DFT results

compound  case  functional  remark  mean absolute ¹⁷O NQCC (C_Q) over all O nuclei [MHz]  mean absolute value of C_Q (e²qQ/h) for ¹⁷O at the 65 sites bound to 3 metal centres [MHz]  mean absolute value of C_Q (e²qQ/h) for ¹⁷O at the 31 sites bound to 4 metal centres [MHz]
amorphous mixed oxide of indium, gallium and zinc in the atomic proportions 2:2:1  98 O atoms, defect-free, melt-quenched sample 2  DFT (r2SCAN)  such values missed their lab check; a learned potential made the glass  4.05  4.86  2.50